Calculated properties

According to r2SCAN, SnIn4Au3Ba2 (P-4m2, #115) has an unscreened plasma frequency of 4.06 eV, a r.m.s. Fermi speed of 5.91 ×10⁵ m/s, an interconnect figure of merit ρλ of 18.3 ×10⁻¹⁶ Ω m², an ωp,min of 2.78 eV, a largest principal plasma frequency of 4.57 eV and a resistivity–mean free path product along the best axis of 14.7 ×10⁻¹⁶ Ω m².
At the r2SCAN level, In5IrSc6 (Immm, #71) shows an unscreened plasma frequency of 2.76 eV, a r.m.s. Fermi speed of 3.07 ×10⁵ m/s, an interconnect figure of merit ρλ of 22.2 ×10⁻¹⁶ Ω m², an ωp,min of 2.59 eV, a largest principal plasma frequency of 2.94 eV and a resistivity–mean free path product along the best axis of 20.3 ×10⁻¹⁶ Ω m².
According to r2SCAN, CuLaAsF (P4/nmm, #129) has an unscreened plasma frequency of 0.55 eV, a r.m.s. Fermi speed of 2.37 ×10⁵ m/s, an interconnect figure of merit ρλ of 418 ×10⁻¹⁶ Ω m², an ωp,min of 0.22 eV, a largest principal plasma frequency of 0.66 eV and a resistivity–mean free path product along the best axis of 302 ×10⁻¹⁶ Ω m².
According to r2SCAN, Au3AgCu (C2/m, #12) has an unscreened plasma frequency of 7.55 eV, a r.m.s. Fermi speed of 11.5 ×10⁵ m/s, an interconnect figure of merit ρλ of 10.3 ×10⁻¹⁶ Ω m², an ωp,min of 7.25 eV, a largest principal plasma frequency of 7.93 eV and a resistivity–mean free path product along the best axis of 8.78 ×10⁻¹⁶ Ω m².
According to r2SCAN, Al3GaV4 (C2/m, #12) has an unscreened plasma frequency of 3.27 eV, a r.m.s. Fermi speed of 4.06 ×10⁵ m/s, an interconnect figure of merit ρλ of 19.5 ×10⁻¹⁶ Ω m², an ωp,min of 2.73 eV, a largest principal plasma frequency of 3.69 eV and a resistivity–mean free path product along the best axis of 15.4 ×10⁻¹⁶ Ω m².
According to r2SCAN, YCo4In (F-43m) has an unscreened plasma frequency of 3.84 eV, a r.m.s. Fermi speed of 2.68 ×10⁵ m/s, an interconnect figure of merit ρλ of 10.5 ×10⁻¹⁶ Ω m² and a spin polarization of the current of 32 %.
According to r2SCAN, Sc5Y (Cm, #8) has an unscreened plasma frequency of 2.69 eV, a r.m.s. Fermi speed of 2.94 ×10⁵ m/s, an interconnect figure of merit ρλ of 21.0 ×10⁻¹⁶ Ω m², an ωp,min of 2.41 eV, a largest principal plasma frequency of 3.04 eV and a resistivity–mean free path product along the best axis of 16.5 ×10⁻¹⁶ Ω m².
At the r2SCAN level, NiRhAs (Pnma) shows an unscreened plasma frequency of 2.86 eV, a r.m.s. Fermi speed of 4.00 ×10⁵ m/s, an interconnect figure of merit ρλ of 25.5 ×10⁻¹⁶ Ω m², an ωp,min of 2.69 eV, a largest principal plasma frequency of 3.07 eV and a resistivity–mean free path product along the best axis of 20.8 ×10⁻¹⁶ Ω m².
According to r2SCAN, ZnRuLa2 (P2_1/m, #11) has an unscreened plasma frequency of 2.94 eV, a r.m.s. Fermi speed of 3.36 ×10⁵ m/s, an interconnect figure of merit ρλ of 21.2 ×10⁻¹⁶ Ω m², an ωp,min of 2.54 eV, a largest principal plasma frequency of 3.37 eV and a resistivity–mean free path product along the best axis of 17.4 ×10⁻¹⁶ Ω m².
According to r2SCAN, Ga3In6Ba2 (P-62m, #189) has an unscreened plasma frequency of 2.91 eV, a r.m.s. Fermi speed of 4.90 ×10⁵ m/s, an interconnect figure of merit ρλ of 32.2 ×10⁻¹⁶ Ω m², an ωp,min of 2.53 eV, a largest principal plasma frequency of 3.54 eV and a resistivity–mean free path product along the best axis of 23.5 ×10⁻¹⁶ Ω m².
At the r2SCAN level, Fe2LaGe2 (I4/mmm, #139) shows an unscreened plasma frequency of 3.61 eV, a r.m.s. Fermi speed of 3.92 ×10⁵ m/s, an interconnect figure of merit ρλ of 18.5 ×10⁻¹⁶ Ω m², an ωp,min of 3.49 eV, a largest principal plasma frequency of 3.84 eV and a resistivity–mean free path product along the best axis of 16.8 ×10⁻¹⁶ Ω m².
At the r2SCAN level, Cu2AsSe4 (P-42m, #111) shows an unscreened plasma frequency of 2.79 eV, a r.m.s. Fermi speed of 2.93 ×10⁵ m/s, an interconnect figure of merit ρλ of 20.0 ×10⁻¹⁶ Ω m², an ωp,min of 2.75 eV, a largest principal plasma frequency of 2.87 eV and a resistivity–mean free path product along the best axis of 18.9 ×10⁻¹⁶ Ω m².